First-principles data

r²SCAN with spin–orbit coupling + a Boltzmann size-effect model run on L12 zirconium trialuminide (space group Pm-3m), averaged over orientations, single crystal with fully diffuse surfaces (remark: not checked against measurements; its bulk resistivity comes from a calculation that missed its lab check) finished: 295 K resistivity of a square nanowire, 5 nm × 5 nm cross-section = 28.7 micro-ohm cm, 295 K resistivity of a square nanowire, 10 nm × 10 nm cross-section = 19.1 micro-ohm cm, 295 K resistivity of a square nanowire, 20 nm × 20 nm cross-section = 14.3 micro-ohm cm, 295 K resistivity of a square nanowire, 50 nm × 50 nm cross-section = 11.5 micro-ohm cm
r²SCAN + a Boltzmann size-effect model run on Lu1 Os2 Si2 (space group I4/mmm), (101) top surface, current in that plane and perpendicular to [010], single crystal with fully diffuse surfaces (remark: not checked against measurements; its bulk resistivity comes from a calculation that missed its lab check) finished: 295 K resistivity of a square nanowire, 5 nm × 5 nm cross-section = 35.6 micro-ohm cm, 295 K resistivity of a square nanowire, 10 nm × 10 nm cross-section = 26.8 micro-ohm cm, 295 K resistivity of a square nanowire, 20 nm × 20 nm cross-section = 22.3 micro-ohm cm
r²SCAN + a Boltzmann size-effect model run on Mo1 Pt1 (space group Pmma), (011) top surface, current in that plane and perpendicular to [100], single crystal with fully diffuse surfaces (remark: not checked against measurements; its bulk resistivity comes from a calculation that missed its lab check) finished: 295 K resistivity of a square nanowire, 5 nm × 5 nm cross-section = 66.0 micro-ohm cm, 295 K resistivity of a square nanowire, 10 nm × 10 nm cross-section = 46.9 micro-ohm cm, 295 K resistivity of a square nanowire, 20 nm × 20 nm cross-section = 37.2 micro-ohm cm
r²SCAN + a Boltzmann size-effect model run on LuSi (space group Cmcm), (001) top surface, current along [100], single crystal with fully diffuse surfaces (remark: not checked against measurements; its bulk resistivity comes from a calculation that missed its lab check) finished: 295 K resistivity of a square nanowire, 5 nm × 5 nm cross-section = 168 micro-ohm cm, 295 K resistivity of a square nanowire, 10 nm × 10 nm cross-section = 108 micro-ohm cm, 295 K resistivity of a square nanowire, 20 nm × 20 nm cross-section = 79.0 micro-ohm cm
r²SCAN + a Boltzmann size-effect model run on orthorhombic nickel monosilicide (space group Pnma), (010) top surface, current along [100], single crystal with fully diffuse surfaces (remark: not checked against measurements; its bulk resistivity comes from a calculation that missed its lab check) finished: 295 K resistivity of a square nanowire, 5 nm × 5 nm cross-section = 20.7 micro-ohm cm, 295 K resistivity of a square nanowire, 10 nm × 10 nm cross-section = 15.2 micro-ohm cm, 295 K resistivity of a square nanowire, 20 nm × 20 nm cross-section = 12.1 micro-ohm cm
r²SCAN + a Boltzmann size-effect model run on B19 WIr (space group Pmma), (110) top surface, current along [001], single crystal with fully diffuse surfaces (remark: not checked against measurements; its bulk resistivity comes from a calculation that missed its lab check) finished: 295 K resistivity of a square nanowire, 5 nm × 5 nm cross-section = 30.3 micro-ohm cm, 295 K resistivity of a square nanowire, 10 nm × 10 nm cross-section = 20.6 micro-ohm cm, 295 K resistivity of a square nanowire, 20 nm × 20 nm cross-section = 15.8 micro-ohm cm
r²SCAN + a Boltzmann size-effect model run on niobium tin carbide MAX phase (space group P6_3/mmc), (10-11) top surface, current along [-12-10], single crystal with fully diffuse surfaces (remark: not checked against measurements; its bulk resistivity comes from a calculation that missed its lab check) finished: 295 K resistivity of a square nanowire, 5 nm × 5 nm cross-section = 31.1 micro-ohm cm, 295 K resistivity of a square nanowire, 10 nm × 10 nm cross-section = 22.2 micro-ohm cm, 295 K resistivity of a square nanowire, 20 nm × 20 nm cross-section = 17.9 micro-ohm cm
r²SCAN + a Boltzmann size-effect model run on Ni4 Si1 Y1 (space group Cmmm), averaged over orientations, single crystal with fully diffuse surfaces, with the a axis shorter than b (remark: not checked against measurements; its bulk resistivity comes from a calculation that missed its lab check) finished: 295 K resistivity of a square nanowire, 5 nm × 5 nm cross-section = 38.7 micro-ohm cm, 295 K resistivity of a square nanowire, 10 nm × 10 nm cross-section = 26.8 micro-ohm cm, 295 K resistivity of a square nanowire, 20 nm × 20 nm cross-section = 20.8 micro-ohm cm, 295 K resistivity of a square nanowire, 50 nm × 50 nm cross-section = 17.3 micro-ohm cm